{"compound": "Rh3NbMg2", "space_group": "P-3m1", "method": "r²SCAN", "volume-normalized absorption cross section of a small nanosphere in water (400–700 nm) [μm²/μm³]": 11, "volume-normalized absorption cross section of a small nanosphere in water (700–1350 nm) [μm²/μm³]": 5.2}
{"compound": "Ca3Ge4", "space_group": "P63/m", "method": "r²SCAN", "Bader partial charge averaged over Ca sites [e]": 1.37, "Bader partial charge averaged over Ge sites [e]": -1.03}